Simulation summary

iron cobalt germanide (FeCo6Ge) (No. 187), neutral hydrogen in an interstitial position, periodic cell with 24 atoms by r2SCAN meta-GGA → density of states within about 0.4 eV of the Fermi energy 0.838 states/eV per atom, spin polarisation near the Fermi level -65.78 %, total spin magnetic moment of the cell 38.05 μB, maximum local spin moment 2.962 μB
Zr-Ta-Co compound ZrTaCo4 (No. 216), substitutional yttrium on the zirconium site, 1-in-4 replacement by HSE06 hybrid DFT → density of states within about 0.4 eV of the Fermi energy 0.508 states/eV per atom, spin polarisation near the Fermi level 29.66 %, total spin magnetic moment of the cell 20.96 μB, maximum local spin moment 1.880 μB
Si4C3Sn (R3m) by MVS → density of states within about 0.4 eV of the Fermi energy 0.097 states/eV per atom
titanium nitride (TiN), substitutional scandium on the titanium site, 6.25% Sc-doped by r2SCAN meta-GGA → density of states within about 0.4 eV of the Fermi energy 0.390 states/eV per atom
tantalum molybdenum vanadium selenide (Ta3MoVSe10) (No. 160), neutral molybdenum antisite on the selenium site (site 9 of 10), periodic cell with 45 atoms by r2SCAN meta-GGA → density of states within about 0.4 eV of the Fermi energy 0.326 states/eV per atom, spin polarisation near the Fermi level -3.39 %, total spin magnetic moment of the cell 7.86 μB, maximum local spin moment 1.209 μB
Ag-Cu-In compound Ag4CuIn (No. 123) by r2SCAN meta-GGA (remark: doubtful) → density of states within about 0.4 eV of the Fermi energy 0.295 states/eV per atom
shandite-type Pd3Pb2Se2 by r2SCAN meta-GGA → density of states within about 0.4 eV of the Fermi energy 0.344 states/eV per atom
HfTaS2Te2 (No. 156), substitutional arsenic on the sulfur site (next to 3 Ta), 1-in-8 replacement by HSE06+D3(BJ) → density of states within about 0.4 eV of the Fermi energy 0.348 states/eV per atom
Hf4Bi2SbP (No. 164), substitutional zirconium on the hafnium site (3-fold site), 25% Zr-doped by mTASK → density of states within about 0.4 eV of the Fermi energy 0.266 states/eV per atom
yttrium ruthenium phosphide (YRu6P4) (No. 187), neutral ruthenium vacancy (11-fold site), periodic cell with 33 atoms by HSE06 hybrid DFT → density of states within about 0.4 eV of the Fermi energy 0.342 states/eV per atom
Au7Ag2In2 (C2/m) by DFT (PBEsol) → density of states within about 0.4 eV of the Fermi energy 0.315 states/eV per atom
ruthenium iridium oxide (RuIrO4) (No. 109) by r2SCAN+D3(BJ) → density of states within about 0.4 eV of the Fermi energy 0.453 states/eV per atom
Sn3Ge7Si6 (No. 8), substitutional aluminum on the germanium site (site 2 of 7), 1-in-14 replacement by r2SCAN+SOC → density of states within about 0.4 eV of the Fermi energy 0.096 states/eV per atom
titanium gallium germanide (Ti4GaGe7) (No. 5) by DFT-LDA → density of states within about 0.4 eV of the Fermi energy 0.301 states/eV per atom
hafnium telluride (HfTe4) (No. 124) by DFT (PBEsol) → density of states within about 0.4 eV of the Fermi energy 0.301 states/eV per atom, arithmetic mean of the Voigt and Reuss shear moduli 24.66 GPa, E_Hill 58.00 GPa, elastic stiffness constant C11 80.29 GPa, elastic stiffness constant C12 16.13 GPa, elastic stiffness constant C13 6.88 GPa
La-Ir-Al-Sn compound La2Ir4AlSn3 (No. 115), neutral tin vacancy (5-fold site), periodic cell with 30 atoms by HSE06 hybrid DFT → density of states within about 0.4 eV of the Fermi energy 0.531 states/eV per atom